DFT results

| crystal | case | method | remark | result |
|---|---|---|---|---|
| Pca2₁ ZrO2 with Sr on 3.12% and W on 3.12% of the cation sites | fully relaxed, single Zr30SrWO64 SQS | r2SCAN+rVV10 | - | mean static k value at fixed strain 26.4; εa at fixed strain (static, long axis) 22.2; static dielectric constant along b at fixed strain 28.3; εc at fixed strain (static, polar axis) 28.6 |
| tetragonal (P42/nmc) Hf0.5Zr0.5O2 with La on 3.12% of the cation sites, Sc on 3.12% of the cation sites and compensating vacancies on 1.56% of the O sites | stress-free, one quasi-random Hf15Zr15LaScO63 cell | r2SCAN+rVV10 | this method missed its lab check; the tetragonal cell is distorted, and is tetragonal only on average | mean static k value at fixed strain 35.8; smallest principal static relative permittivity, strain-clamped 20.5; middle principal static relative permittivity at fixed strain 39.9; maximum principal value of the clamped static dielectric tensor (constant strain) 47.0 |
| rs-MgO (16-f.u. supercell, 4 Mg replaced with Be) | one quasi-random cell, (001) film at -1% biaxial strain, space group P1, pseudocubic axes a ≤ b, single domain at 0 K and fixed strain | r2SCAN+rVV10 with PBEsol's Born charges and ε∞ | this method missed its lab check; r2SCAN+rVV10 misses the rise in permittivity seen in real (Be,Mg)O films | mean static relative permittivity 9.61; static relative permittivity along the film normal 10.8; εa(0) 8.77; b-axis static dielectric constant 9.26; static dielectric constant along c 10.8 |
| monoclinic P21/c HfO2 co-doped with Al (3.12%) and Ta (3.12%) on the cation sublattice | fully relaxed, single Hf30AlTaO64 SQS | HSE06 | - | mean static k value at fixed strain 17.5; smallest principal static relative permittivity, strain-clamped 14.7; middle principal static relative permittivity at fixed strain 18.0; maximum principal value of the clamped static dielectric tensor (constant strain) 19.6 |
| polar orthorhombic (Pca21) ZrO2 with Y on 6.25% of the cation sites and compensating vacancies on 1.56% of the O sites | (111) film at 0% biaxial strain, one quasi-random Zr30Y2O63 cell | r2SCAN+rVV10 | not checked against measurements | mean static k value at fixed strain 25.3; εzz^S (static, z along the film normal) 25.1; average high-frequency dielectric constant ε∞ 4.97; εa at fixed strain (static, long axis) 21.2; static dielectric constant along b at fixed strain 26.4; εc at fixed strain (static, polar axis) 28.3 |
| t-phase Hf0.5Zr0.5O2 (P42/nmc) with 18.8% Sb (cation-site basis) and 4.69% compensating O vacancies (O-site basis) | fully relaxed, single Hf13Zr13Sb6O61 SQS | r2SCAN+rVV10 | this method missed its lab check; the tetragonal cell is distorted, and is tetragonal only on average; the cell is held, and may deform if free | mean static k value at fixed strain 41.8; smallest principal static relative permittivity, strain-clamped 31.8; middle principal static relative permittivity at fixed strain 37.6; maximum principal value of the clamped static dielectric tensor (constant strain) 56.2 |
| ZrO2:B (12.5 cat%) in the monoclinic P21/c phase with compensating V_O on 3.12% of sites | fully relaxed, single Zr28B4O62 SQS | HSE06 | - | mean static k value at fixed strain 17.3; smallest principal static relative permittivity, strain-clamped 15.2; middle principal static relative permittivity at fixed strain 17.7; maximum principal value of the clamped static dielectric tensor (constant strain) 18.9 |
| perovskite modification of LaLuO3 | single-domain (001) film, 0% biaxial epitaxial strain, Pnma, apc ≤ bpc, at 0 K and constant strain | r2SCAN+rVV10 with PBEsol's Born charges and ε∞ | not checked against measurements | mean static relative permittivity 29.1; static relative permittivity along the film normal 27.5; εa(0) 27.4; b-axis static dielectric constant 32.4; static dielectric constant along c 27.5 |
| t-phase HfO2 (P42/nmc) with 6.25% Sc (cation-site basis) and 1.56% compensating O vacancies (O-site basis) | -2% biaxial strain relative to the polar phase's (001) plane, lowest-energy orientation for this phase, one Hf30Sc2O63 SQS cell | r2SCAN+rVV10 | this method missed its lab check | mean static k value at fixed strain 42.1; static relative permittivity perpendicular to the film plane, strain held fixed, 4-fold axis lying in the plane 60.6; smallest principal static relative permittivity, strain-clamped 17.9; middle principal static relative permittivity at fixed strain 45.8; maximum principal value of the clamped static dielectric tensor (constant strain) 62.6 |
| coherent rutile TiO2/SnO2 multilayer with periodic (110) stacking | 1 and 1 cation planes in turn, stress-free, space group Pm, the ideal rutile cell's axes a ≤ b, single domain at 0 K and fixed strain | r2SCAN+rVV10 with PBEsol's Born charges and ε∞ | this method missed its lab check; the cell is polar, so this may be a frozen ferroelectric's response; undoped rutile TiO2 comes out much too soft | mean static relative permittivity 50.8; static permittivity ε⊥ perpendicular to the layers 22.8; εa(0) 23.0; b-axis static dielectric constant 23.0; static dielectric constant along c 106 |
| monoclinic P21/c Hf0.5Zr0.5O2 co-doped with Sc (12.5%) and Nb (12.5%) on the cation sublattice | fully relaxed, single Hf12Zr12Sc4Nb4O64 SQS | PBEsol | - | mean static k value at fixed strain 21.0; smallest principal static relative permittivity, strain-clamped 16.9; middle principal static relative permittivity at fixed strain 21.9; maximum principal value of the clamped static dielectric tensor (constant strain) 24.1 |
| monoclinic (P21/c) Hf0.5Zr0.5O2 with Sm on 12.5% of the cation sites and compensating vacancies on 3.12% of the O sites | stress-free, one quasi-random Hf14Zr14Sm4O62 cell | r2SCAN | - | mean static k value at fixed strain 19.1; smallest principal static relative permittivity, strain-clamped 16.4; middle principal static relative permittivity at fixed strain 19.7; maximum principal value of the clamped static dielectric tensor (constant strain) 21.3 |
| coherent rutile TiO2/SiO2 multilayer with periodic (001) stacking | 3 and 1 cation planes in turn, stress-free, space group Amm2, the ideal rutile cell's axes a ≤ b, single domain at 0 K and fixed strain | r2SCAN+rVV10 with PBEsol's Born charges and ε∞ | this method missed its lab check; the cell is polar, so this may be a frozen ferroelectric's response; undoped rutile TiO2 comes out much too soft | mean static relative permittivity 57.4; static permittivity ε⊥ perpendicular to the layers 83.1; εa(0) 44.6; b-axis static dielectric constant 44.6; static dielectric constant along c 83.1 |
| rocksalt-structured MgO/BeO superlattice with (110) interfaces | 7 and 1 cation planes in turn, stress-free, space group Pm, pseudocubic axes a ≤ b, single domain at 0 K and fixed strain | LDA | not checked against measurements; r2SCAN+rVV10 misses the rise in permittivity seen in real (Be,Mg)O films | mean static relative permittivity 9.34; static permittivity ε⊥ perpendicular to the layers 8.89; εa(0) 9.16; b-axis static dielectric constant 9.16; static dielectric constant along c 9.68 |
| rutile TiO2:Mg (1 Mg_Ti + 1 Mg_i per 8 f.u.) | lowest-energy arrangement identified, unstressed, P1, a ≤ b in the ideal rutile setting, single-domain constant-strain response at 0 K | LDA | the same calculation in r2SCAN+rVV10 missed its lab check; undoped rutile TiO2 comes out much too soft | mean static relative permittivity 35.2; εa(0) 26.5; b-axis static dielectric constant 27.1; static dielectric constant along c 51.9 |
| HfO2, tetragonal, S.G. P42/nmc, cation sites 12.5% Y and 12.5% Nb | fully relaxed, single Hf24Y4Nb4O64 SQS | r2SCAN | the same calculation in r2SCAN+rVV10 missed its lab check; the tetragonal cell is distorted, and is tetragonal only on average | mean static k value at fixed strain 39.2; smallest principal static relative permittivity, strain-clamped 21.4; middle principal static relative permittivity at fixed strain 44.9; maximum principal value of the clamped static dielectric tensor (constant strain) 51.3 |